Calculated properties

insertion reaction WOCl4 + SiHCl → WO(SiHCl2)Cl3 in the gas phase by ωB97X-D3(BJ) -> W-Cl distance (broken bond, in the product) 3.92 Å, W-Cl Mayer bond order (broken bond, in the product) 0.03, W-Si distance (new bond in the product) 2.56 Å, W-Si Mayer bond order (new bond in the product) 0.83, Si-Cl distance (new bond in the product) 2.04 Å, Si-Cl Mayer bond order (new bond in the product) 1.19